DFT (PBEsol) run on CuCo2O4 (R3m) finished: magnetic moment = 0.15 μB per atom
PBE+U run on Pb2V2O6F (P1) finished: magnetic moment = 0.00 μB per atom
DFT (PBE) run on ZrMnCu2 (P4mm) finished: magnetic moment = 0.81 μB per atom
DFT (PBE) run on infinite-layer CoCaO2 (P4/mmm), uniaxial strain ε = -1% along [100] finished: magnetic moment = 0.47 μB per atom